## RbCdAs (space group P63/mmc, no. 194)
r2SCAN meta-GGA results
shear modulus: 19 GPa
elastic modulus (E): 46 GPa

## Ta7Si5As6S (space group P-4m2, no. 115)
DFT-LDA results
formation enthalpy: -0.6 eV atom⁻¹

## PtSeS (space group P3m1, no. 156)
the study of doping limits (r²SCAN+rVV10, against HSE06's band edges) results
CBM energy minus n-type Fermi-level pinning energy: -0.59 eV

## Rh4CuIn5 (space group P4/m, no. 83)
HSE06 hybrid DFT results
theoretical electronic band gap: 0.0 eV

## Ti13Ta2NbN16 (space group P4/mmm, no. 123)
r2SCAN meta-GGA results
formation enthalpy: -1.8 eV atom⁻¹

## Cu2SiSe3 (space group Cc, no. 9), (1 1 -1) surface
r2SCAN meta-GGA results
remark: may be polar
surface energy γ: 0.4 J/m2

## Ta9Au2 (space group I4/mmm, no. 139)
r2SCAN meta-GGA results
atomic volume: 18 Å^3/atom

## AgAu2 (space group Immm)
r2SCAN meta-GGA results
shear modulus: 27 GPa
elastic modulus (E): 76 GPa